Compound & Method & Remark & Ir-C distance in the transition state (breaking bond) [Å] & Magnitude of the transition state's imaginary frequency (rigid slab) [cm-1] & Net Bader charge on the adsorbate in the transition state [e] & Zero-point correction to the forward barrier [eV] \\
\hline
reaction Ir(CH2CHCHCH2)(Cp)* → Ir(CH2CHCHCH2)* + (Cp)* on Ir(111) & rev-vdW-DF2 & the saddle is mainly another motion than the bond's breaking & 2.28 & 31 & 0.20 & -0.07 \\
Ir(CH3)(CO)3(ads) → Ir(CO)3(ads) + CH3(ads) on mixed-terminated (Al/Ir) IrAl(110) & rev-vdW-DF2 & - & 2.63 & 205 & -1.49 & -0.10 \\